Calculated properties

bare Mo(110), band of the antisymmetric deformation of CH3 bonded to three Mo (the higher in wavenumber of 2 such; one mode per cell) at the reacting site after the step AlMe2(OiPr) → AlMe(OiPr)* + Me*, 1.1 nm² cell; DFT (PBEsol) (remark: not checked against measurements; the product may have lower forms); infrared band strength per cell for out-of-plane polarisation 0.0 km/mol
amorphous SiO2 with 4.1 OH per nm², band of the bend of OH bonded to Si (mixed with the Si-O stretch of OH bonded to Si; motion of the slab's own bonds; the 3rd highest in wavenumber of 3 such; 2 modes per cell) at the reacting site before the step O-H* + SiMe3(NC4H8) → O-SiMe2(NC4H8)* + CH4, 1.5 nm² cell; rev-vdW-DF2 (remark: not checked against measurements; one small patch, and a learned potential made the glass); infrared band strength per cell for out-of-plane polarisation 85 km/mol
uncovered (111) face of rhodium, band of the C-H stretch of CH3 bonded to N (the higher in wavenumber of 2 such; 2 modes per cell) at the reacting site after the step SiMe3(NMe2) → SiMe3* + NMe2*, computational cell 1.0 nm² in area; r2SCAN+rVV10 (remark: not checked against measurements; the product may have lower forms); infrared band strength per cell for out-of-plane polarisation 32 km/mol
α-Al2O3(0001) surface without adsorbates, band of the Si-O stretch of O bonded to three Al and Si (mixed with the symmetric Al-O stretch of O bonded to three Al and Si; one mode per cell) at the reacting site after the step SiMe3Cl → SiMe3* + Cl*, computational cell 1.4 nm² in area; rev-vdW-DF2 (remark: not checked against measurements; other bonds also changed, which the equation doesn't show; the product may have lower forms); infrared band strength per cell for out-of-plane polarisation 49 km/mol
amorphous HfO2 surface model (OH coverage = 6.7 nm⁻²), band of the bend of OH bonded to two Hf (the 3rd highest in wavenumber of 6 such; 3 modes per cell), computational cell 1.2 nm² in area; DFT (PBEsol) (remark: not checked against measurements; one small patch, and a learned potential made the glass; rough, from few k-points); integrated IR absorption intensity per cell, summed over both in-plane polarisations 250 km/mol
amorphous InGaZnO4 with 6.9 OH per nm², band of the O-H stretch of OH bonded to Ga (one mode per cell) at the reacting site before the step O-GaMe2* + H2O → O-GaMe(OH)* + CH4 (earlier: GaMe3 binds at O-H and loses Me as CH4), 1.2 nm² cell; DFT (PBEsol) (remark: not checked against measurements; one small patch, and a learned potential made the glass; noisy force constants; rough, from few k-points); integrated IR absorption intensity per cell, summed over both in-plane polarisations 16 km/mol
β-Si3N4(0001) covered with NH2 (6.0 nm⁻²) and NH (6.0 nm⁻²), band of the Si-N stretch of NH2 bonded to Hf and Si (3 modes per cell) at the reacting site after the step N-H* + HfI4 → N-HfI3* + HI, computational cell 1.5 nm² in area; DFT (PBEsol) (remark: not checked against measurements; the product may have lower forms); infrared band strength per cell for out-of-plane polarisation 99 km/mol
uncovered (111) face of iridium, band of the umbrella of CH3 bonded to Pt (the lower in wavenumber of 2 such; 2 modes per cell) at the reacting site after the step Pt(MeCp)Me3 → C9H15Pt* + H* (Pt(MeCp)Me3 dissociates at a C-H bond of the ring's methyl), computational cell 1.0 nm² in area; rev-vdW-DF2 (remark: not checked against measurements; the product may have lower forms); infrared band strength per cell for out-of-plane polarisation 0.2 km/mol
bare Si(001)-2×1, band of the rock of GeH2 bonded to two Ge (mixed with the rock of GeH2 bonded to Ge; one mode per cell) at the reacting site after the step Ge2H6(g) → Ge2H5* + H* (at neighbouring atoms of two dimers in one row (bare Si and bare Ge)), computational cell 2.4 nm² in area; r2SCAN+rVV10 (remark: not checked against measurements; the product may have lower forms; less sure, as it couples to atoms that were held); infrared band strength per cell for out-of-plane polarisation 0.1 km/mol
bare Ge(100), with buckled dimers (p(2×2)), band of the symmetric C-H stretch of CH2 bonded to C and N (the lower in wavenumber of 2 such; one mode per cell) at the reacting site after the step Hf(NEtMe)4 → Hf(NEtMe)3* + NEtMe*, 1.3 nm² cell; DFT (PBEsol) (remark: not checked against measurements; another conformer than in r2SCAN+rVV10; the product may have lower forms); infrared band strength per cell for out-of-plane polarisation 22 km/mol
bare Ru(0001), band of the C-H stretch of CH3 bonded to N (the higher in wavenumber of 2 such; 2 modes per cell) at the reacting site before the step NMe2* + H* → HNMe2 (earlier: HNMe2 dissociates at a bond to H), 1.0 nm² cell; r2SCAN+rVV10 (remark: not checked against measurements); infrared band strength per cell for out-of-plane polarisation 51 km/mol
anatase-phase TiO2(001) with 4.7 monodentate OH per nm², band of the O-H stretch of OH bonded to Ti (one mode per cell), computational cell 1.3 nm² in area; r2SCAN+rVV10 (remark: not checked against measurements; the real surface's full reconstruction is left out); infrared band strength per cell for out-of-plane polarisation 63 km/mol
clean Si0.5Ge0.5(001)-2×1, band of the rock of CH3 bonded to Si (mixed with the wag of SiH2 bonded to C and Si; 2 modes per cell) at the reacting site after the step SiH3CH3(g) → SiH2CH3* + H* (at the two atoms of one dimer (bare Si and bare Si)), computational cell 2.5 nm² in area; r2SCAN+rVV10 (remark: not checked against measurements; the product may have lower forms); infrared band strength per cell for out-of-plane polarisation 100 km/mol
AlN(10-10), with one F on each top Al and one H on each top N, band of the antisymmetric Al-N stretch of NH bonded to three Al (7 modes per cell), computational cell 0.9 nm² in area; rev-vdW-DF2 (remark: not checked against measurements); infrared band strength per cell for out-of-plane polarisation 2.6 km/mol